First-principles data

We ran r²SCAN+rVV10 on GeSe2Sn in Pmc21, no. 26 (T/K = 300) and found that its frequency below which heat is carried in 100 nm grains (50%) is 50 cm-1 and its frequency below which heat is carried in 100 nm grains (90%) is 139 cm-1.
When AgCoO4Pd in Imma, no. 74 (T/K = 300) is calculated with r²SCAN+U, the frequency below which heat is carried in 100 nm grains (50%) is 169 cm-1 and the frequency below which heat is carried in 100 nm grains (90%) is 328 cm-1.
We ran r²SCAN+U on F6NiPd in R-3, no. 148 (T/K = 300) and found that its frequency below which heat is carried in 100 nm grains (50%) is 83 cm-1 and its frequency below which heat is carried in 100 nm grains (90%) is 182 cm-1.
When InSi23 in Pm-3n, no. 223 (T/K = 600) is calculated with r²SCAN, the frequency below which heat is carried in 100 nm grains (50%) is 119 cm-1 and the frequency below which heat is carried in 100 nm grains (90%) is 251 cm-1.
When FeLi3N2 in Ibam, no. 72 (T/K = 300) is calculated with r²SCAN, the frequency below which heat is carried in 100 nm grains (50%) is 157 cm-1 and the frequency below which heat is carried in 100 nm grains (90%) is 358 cm-1.
When BaMgO7Si2Sr in P21, no. 4 (T/K = 600) is calculated with r²SCAN, the frequency below which heat is carried in 100 nm grains (50%) is 59 cm-1 and the frequency below which heat is carried in 100 nm grains (90%) is 498 cm-1.
When O7V2Y2 in P-1, no. 2 (T/K = 300) is calculated with r²SCAN+U, the frequency below which heat is carried in 100 nm grains (50%) is 72 cm-1 and the frequency below which heat is carried in 100 nm grains (90%) is 192 cm-1.
We ran r²SCAN on As2InO8Y in I-4m2, no. 119 (T/K = 300) and found that its frequency below which heat is carried in 100 nm grains (50%) is 82 cm-1 and its frequency below which heat is carried in 100 nm grains (90%) is 242 cm-1.
When Al2TeO6 in P42/mnm (at 600 K) is calculated with r²SCAN, the frequency below which heat is carried in 100 nm grains (50%) is 151 cm-1 and the frequency below which heat is carried in 100 nm grains (90%) is 401 cm-1.
We ran r²SCAN on half-Heusler NiSnTi in F-43m, no. 216 (T/K = 300) and found that its frequency below which heat is carried in 100 nm grains (50%) is 89 cm-1 and its frequency below which heat is carried in 100 nm grains (90%) is 147 cm-1.
When Ga2S2Se in Imm2, no. 44 (T/K = 300) is calculated with r²SCAN, the frequency below which heat is carried in 100 nm grains (50%) is 67 cm-1 and the frequency below which heat is carried in 100 nm grains (90%) is 119 cm-1.
We ran r²SCAN on BS3Sm in Pna21, no. 33 (T/K = 600) and found that its frequency below which heat is carried in 100 nm grains (50%) is 41 cm-1 and its frequency below which heat is carried in 100 nm grains (90%) is 101 cm-1.
We ran r²SCAN on Ba3Cl3F6In in P63/m, no. 176 (T/K = 300) and found that its frequency below which heat is carried in 100 nm grains (50%) is 39 cm-1 and its frequency below which heat is carried in 100 nm grains (90%) is 110 cm-1.
When O8P2SrTi in C2/c, no. 15 (T/K = 600) is calculated with r²SCAN, the frequency below which heat is carried in 100 nm grains (50%) is 79 cm-1 and the frequency below which heat is carried in 100 nm grains (90%) is 545 cm-1.
We ran r²SCAN+U on double perovskite MnNiO6Sc2 (T/K = 300) and found that its frequency below which heat is carried in 100 nm grains (50%) is 105 cm-1 and its frequency below which heat is carried in 100 nm grains (90%) is 321 cm-1.
We ran r²SCAN on MnSSe4Zn4 in Imm2, no. 44 (T/K = 300) and found that its frequency below which heat is carried in 100 nm grains (50%) is 58 cm-1 and its frequency below which heat is carried in 100 nm grains (90%) is 132 cm-1.
We ran r²SCAN on KGaPH in P3m1 (at 600 K) and found that its frequency below which heat is carried in 100 nm grains (50%) is 73 cm-1 and its frequency below which heat is carried in 100 nm grains (90%) is 139 cm-1.
When LaO3Y in P21/m, no. 11 (T/K = 600) is calculated with r²SCAN, the frequency below which heat is carried in 100 nm grains (50%) is 65 cm-1 and the frequency below which heat is carried in 100 nm grains (90%) is 286 cm-1.
We ran r²SCAN+U on Mg4NiO5 in C2/m (at 600 K) and found that its frequency below which heat is carried in 100 nm grains (50%) is 175 cm-1 and its frequency below which heat is carried in 100 nm grains (90%) is 427 cm-1.
We ran r²SCAN on GdBi2O4Br in P4/mmm (at 300 K) and found that its frequency below which heat is carried in 100 nm grains (50%) is 68 cm-1 and its frequency below which heat is carried in 100 nm grains (90%) is 311 cm-1.
We ran r²SCAN on CaGeMg in Pnma, no. 62 (T/K = 300) and found that its frequency below which heat is carried in 100 nm grains (50%) is 80 cm-1 and its frequency below which heat is carried in 100 nm grains (90%) is 148 cm-1.
When half-Heusler NiSnZr in F-43m, no. 216 (T/K = 300) is calculated with r²SCAN, the frequency below which heat is carried in 100 nm grains (50%) is 110 cm-1 and the frequency below which heat is carried in 100 nm grains (90%) is 180 cm-1.
When CrF4Sn in C2/c, no. 15 (T/K = 300) is calculated with r²SCAN+U, the frequency below which heat is carried in 100 nm grains (50%) is 57 cm-1 and the frequency below which heat is carried in 100 nm grains (90%) is 327 cm-1.
We ran r²SCAN+U on F4MgV in Cmmm, no. 65 (T/K = 600) and found that its frequency below which heat is carried in 100 nm grains (50%) is 138 cm-1 and its frequency below which heat is carried in 100 nm grains (90%) is 298 cm-1.
When Ca5FSb3 in I4/mcm, no. 140 (T/K = 600) is calculated with r²SCAN+rVV10, the frequency below which heat is carried in 100 nm grains (50%) is 48 cm-1 and the frequency below which heat is carried in 100 nm grains (90%) is 166 cm-1.
When Ba2Yb(BO3)2Cl in P21/m (at 300 K) is calculated with r²SCAN, the frequency below which heat is carried in 100 nm grains (50%) is 49 cm-1 and the frequency below which heat is carried in 100 nm grains (90%) is 189 cm-1.
When CaGe4O9 in C2, no. 5 (T/K = 300) is calculated with r²SCAN, the frequency below which heat is carried in 100 nm grains (50%) is 88 cm-1 and the frequency below which heat is carried in 100 nm grains (90%) is 309 cm-1.
We ran r²SCAN+rVV10 on MnHfSe4 in P2/m (at 600 K) and found that its frequency below which heat is carried in 100 nm grains (50%) is 45 cm-1 and its frequency below which heat is carried in 100 nm grains (90%) is 109 cm-1.
When ErSCl in Pmmn (at 300 K) is calculated with r²SCAN+rVV10, the frequency below which heat is carried in 100 nm grains (50%) is 60 cm-1 and the frequency below which heat is carried in 100 nm grains (90%) is 207 cm-1.
We ran r²SCAN on delta-B3BiO6 (T/K = 300) and found that its frequency below which heat is carried in 100 nm grains (50%) is 167 cm-1 and its frequency below which heat is carried in 100 nm grains (90%) is 500 cm-1.
When HgMgS2 in Cm, no. 8 (T/K = 300) is calculated with r²SCAN, the frequency below which heat is carried in 100 nm grains (50%) is 98 cm-1 and the frequency below which heat is carried in 100 nm grains (90%) is 161 cm-1.
When AlF6PdRb in Pnma, no. 62 (T/K = 300) is calculated with r²SCAN, the frequency below which heat is carried in 100 nm grains (50%) is 204 cm-1 and the frequency below which heat is carried in 100 nm grains (90%) is 557 cm-1.